Computed values

* reaction Ru(dmpd)2* → Ru(CH3C(CH)CHC(CH2)CH3)(dmpd)* + H* on Ru(0001) precovered with 5.0 O per nm², 1.59 nm² cell, dmpd: 2,4-dimethylpentadienyl: RPBE//rev-vdW-DF2 (remark: any barrier to entering the layer is left out) transition-state energy referenced to the vapour-phase reactant 1.77 eV
* monoclinic HfO2 (P21/c), Ag on Hf's site, charge -2, spin 1/2, about C1 symmetry, nucleus: Ag with 4 O at 2.06 to 2.23 Å, part of the defect and with the most spin: PBEsol on HSE06 geometries (remark: transition-metal guests' couplings missed their lab check; the orbital term is left out, and may be large) Fermi contact term a for ¹⁰⁷Ag 62.9 MHz, anisotropic ¹⁰⁷Ag hyperfine constant b (A∥ = a + 2b) 30.5 MHz
* coherent, periodic multilayer of rock-salt-type MgO and ZnO with layers parallel to (110), 3 and 1 cation planes in turn, stress-free, space group Pmmm, pseudocubic axes a ≤ b: PBEsol on r²SCAN+rVV10 geometries (remark: not checked against measurements) mean Born effective charge Z*aa of O -2.06 e, mean Born effective charge Z*bb of O -2.06 e, mean Z*cc(O) -2.07 e
* gaseous SnH(NMe2)2, name: bis(dimethylamido)hydridotin: binary-encounter-Bethe (BEB) theory on G0W0 levels//ωB97X-D3(BJ) (remark: not checked against measurements) total electron impact ionisation cross-section at 50 eV 21.7 Å², total electron impact ionisation cross-section at 70 eV 22.5 Å², total electron impact ionisation cross-section at 100 eV 21.6 Å², total electron impact ionisation cross-section at 200 eV 16.7 Å², total electron impact ionisation cross-section at 500 eV 9.62 Å², total electron impact ionisation cross-section at 1000 eV 5.79 Å²
* O vacancy near the interface of amorphous HfO₂ on monolayer MoS₂, 2.2 Å from interface 2 on the amorphous HfO₂ side, site bound to 3 Hf, Fermi energy at the valence band edge of the MoS₂ monolayer, chemical potential from molecular O₂: HISS (remark: one site in one model; a lower structure may be missing; not checked against measurements) ΔEf, charge state +2 -1.02 eV
* pristine TiN(100), O atom (bonded to S, and to Ti of the surface) of intact adsorbed SOCl2, adsorption density 0.86 nm⁻²: PBEsol ΔSCF on r²SCAN+rVV10 geometries (remark: its lab check passed, but had no case like this; partly dissociated, with a bond stretched by over 18%; at best metastable, as a reacted form is lower) O 1s BE (vs. EF, one-point calibration to experiment) 531.27 eV
* the gas-phase protolysis Sn(CH3)2I2 + HI → Sn(CH3)I3 + CH4: CCSD(T)//ωB97X-D3(BJ) enthalpy of reaction at 298 K -112.5 kJ mol⁻¹
* 3C-SiC, Zn-on-Si substitution (Zn_Si), 3C structure, defect charge -1, electron spin 1/2, nearly C3v-symmetric: PBEsol on HSE06 geometries integrated spin density summed over all C sites 0.84 electrons, integrated spin density summed over all Si sites 0.08 electrons, integrated spin density summed over all Zn sites 0.08 electrons
* reactant complex (RC) of the protolysis Pt(CH₃)(OH)(CO)₂(g) + H₂O(g) → Pt(OH)₂(CO)₂(g) + CH₄(g), in the singlet electronic state: PW6B95-D3(BJ)//ωB97X-D3(BJ) (remark: not checked against measurements) ΔH_298 with respect to the isolated reactants -29.7 kJ mol⁻¹
* hydroxylated α-Al₂O₃(0001) slab carrying 15.3 bridging OH groups per square nanometer of surface, Al atom (in C2H6AlO; bonded to O and C, and to 2 O of the surface) of the adsorbed product of the step O-AlMe2* + H2O2 → O-AlMe(OMe)* + H2O (earlier: AlMe3 monomer binds at O-H and loses Me as CH4), adsorption density 0.73 nm⁻²: HSE06 ΔSCF on r²SCAN+rVV10 geometries (remark: its lab check passed, but had no case like this; the product may have lower forms) Al 2p3/2 binding energy shift relative to the substrate peak 0.02 eV
* amorphous InGaO_x (In/Ga = 1/2), O atom (bonded to 1 In and 2 Ga; 3.77 Å from the defect) at interstitial H (charge +1; as a hydroxyl; nearest metals Ga at 2.3 Å, Ga at 2.7 Å, In at 2.7 Å, Ga at 2.8 Å and Ga at 2.9 Å): HSE06 on r²SCAN geometries (remark: such values missed their lab check; a learned potential made the glass; includes a lasting rearrangement of the glass) C_Q (e²qQ/h) of ¹⁷O 6.27 MHz
* amorphous GaZnO_x (Ga/Zn = 1/1), Zn atom (bonded to 4 O and 1 H; to 4 O without the defect; 1.71 Å from the defect) at an O vacancy holding one H (charge -1; as H on metal; the missing O was bonded to 2 Ga and 1 Zn; nearest metals Zn at 1.7 Å, Ga at 1.9 Å, Zn at 2.5 Å, Zn at 3.0 Å and Ga at 3.1 Å): LAK on r²SCAN geometries (remark: such values missed their lab check; a learned potential made the glass; metals trap two of the electrons; includes a lasting rearrangement of the glass; the sign means little, as η is near 1) C_Q(⁶⁷Zn) -21.8 MHz